Computed values

According to r²SCAN on r²SCAN+rVV10 geometries, a surface Ru atom (bonded to 3 H and 9 Ru, and to C of the adsorbate; level with the adsorbate-free surface's top heavy atom) beside intact adsorbed 3-hexyne on H/Ru(0001) (1 ML, fcc hollow) (at a coverage of 0.99/nm²) (remark: at best metastable, as a reacted form is lower; a bond of the surface opens) has a ground-state partial charge on Ru from Bader analysis of 0.17 e and a net Bader charge of the core-ionized ruthenium atom, core-hole charge included of -0.14 e. According to r²SCAN on r²SCAN+rVV10 geometries, a surface Ru atom (bonded to 6 Al and 4 Ru, and to O of the adsorbate; 0.1 Å above the adsorbate-free surface's top heavy atom) beside intact adsorbed iPrOH on bare, unpassivated (110) RuAl (at a coverage of 1.00/nm²) has a ground-state partial charge on Ru from Bader analysis of -1.53 e and a net Bader charge of the core-ionized ruthenium atom, core-hole charge included of -1.38 e.